Simulation summary

Within GGA-PBE, TiCaO2Te(11-20) surface (P3m1) (5.5 Å film) is found to have a surface energy σ of 0.3 J m-2. Within MACE-MPA-0 (machine-learned potential), GaInSbAs(11-20) surface (R3m) (6.6 Å film) is found to have a surface energy σ of 0.4 J m-2. TiGeSi(001) surface (C2/c) (10.9 Å film) was studied in GGA-PBE, where its surface energy σ equals 1.7 J m-2. Within r²SCAN, the (010) surface of CoNiAs2 (Pnnm) (12.5 Å film) (remark: doubtful: it includes the strain energy of another functional's geometry) is found to have a surface energy σ of 1.0 J m-2. CuTh2(101) surface (I4/mcm) (6.7 Å film) was studied in PET-OMat-S (machine-learned potential), where its surface energy σ equals 1.1 J m-2. Within CHGNet 0.3.0 (machine-learned potential), delafossite CoPdO2(11-20) surface (R-3m) (7.2 Å film) is found to have a surface energy σ of 0.6 J m-2. The (010) surface plane of nickel monosilicide (NiSi) (Pmmn) (16.3 Å film) was studied in WC (remark: doubtful: it includes the strain energy of another functional's geometry), where its surface energy σ equals 1.9 J m-2. Within GGA-PBEsol, the (010) surface of CoNiCu (Imm2) (3.6 Å film) (remark: doubtful: it includes the strain energy of another functional's geometry) is found to have a surface energy σ of 2.8 J m-2. WGeSi(110) surface (I4mm) (6.9 Å film) was studied in GGA-PBEsol, where its surface energy σ equals 2.2 J m-2. The (100) surface of HgZnF4 (Cmmm) (7.0 Å film) was studied in PET-MAD-S 1.6 (machine-learned potential), where its surface energy σ equals 0.4 J m-2. The (10-10) surface plane of zirconium(III) nitride (ZrN) (P63/mmc) (8.2 Å film) was studied in optB86b-vdW (remark: doubtful: it includes the strain energy of another functional's geometry), where its surface energy σ equals 2.5 J m-2. TaGeSi(0001) surface (P3212) (4.4 Å film) was studied in GGA-PBE, where its surface energy σ equals 1.8 J m-2.